Computed values

Compound, System, Method, Remark, Result
H in place of one Al atom 5.8 Å below the Al-terminated RuAl(100) surface, "H sits at the side of the vacancy, whose formation is included", rev-vdW-DF2, -, vertical offset of H above the highest atoms of the clean substrate -5.81 Å; off-site relaxation distance of hydrogen 1.12 Å; H–Ru NN distance 1.79 Å; H–Al NN distance 2.15 Å; Bader charge of the hydrogen atom -0.17 e; greatest distance moved by a host atom 0.11 Å
activated complex for hydrogen diffusion into the (100) face of molybdenum, "H coverage 1.3 atoms/nm², between the most stable surface site and the most stable subsurface site up to 2.15 Å deep", rev-vdW-DF2, -, vertical offset of H above the highest atoms of the clean substrate -1.23 Å; H–Mo NN distance 1.79 Å; Bader charge of the hydrogen atom -0.47 e
H in place of one Co atom in the top plane of the ferromagnetic Co(0001) surface, "H sits at the side of the vacancy, whose formation is included", rev-vdW-DF2, "metastable, as the impurity lies lower away from the site", vertical offset of H above the highest atoms of the clean substrate 0.95 Å; off-site relaxation distance of hydrogen 1.84 Å; H–Co NN distance 1.66 Å; Bader charge of the hydrogen atom -0.26 e; shift in the total slab moment -1.7 Bohr magnetons; greatest distance moved by a host atom 0.04 Å
Ni-terminated δ-Ni2Si(100) with H substituted for one Ni atom 3.8 Å below the surface, "b shortest, a intermediate, c longest axis, H at the side of the vacancy, vacancy formation counted", rev-vdW-DF2, -, vertical offset of H above the highest atoms of the clean substrate -3.77 Å; off-site relaxation distance of hydrogen 1.26 Å; H–Ni NN distance 1.60 Å; H–Si NN distance 1.94 Å; Bader charge of the hydrogen atom -0.22 e; greatest distance moved by a host atom 0.16 Å